DFT results

Within r²SCAN+rVV10, an isolated Cu adatom on 2 ML of pseudomorphic Ta on W(110) (remark: the added element's arrangement is assumed) is found to have a closest Ta separation at the diffusion saddle point (lowest-barrier hop) of 2.52 Å, a perpendicular height at the transition state for the most favourable hop, referenced to the clean surface's highest atom of 2.05 Å, a q_Bader at the saddle point of the easiest hop of -0.35 e and an abs(ms) of the adatom from Hirshfeld partitioning, saddle point of the lowest-barrier hop of 0.00 μ_B. Within RPBE on r²SCAN+rVV10 geometries, one Sb atom on free-standing monolayer 1H-MoS2 with Re in place of one Mo (remark: the same calculation in r2SCAN+rVV10 missed its lab check; may not be converged; a lower state that displaces an atom of the sheet isn't counted) is found to have a binding strength at the deepest site, measured from the isolated atom (positive if bound) of 0.37 eV and a ΔE_min (ref. adatom on pristine sheet) of -0.57 eV.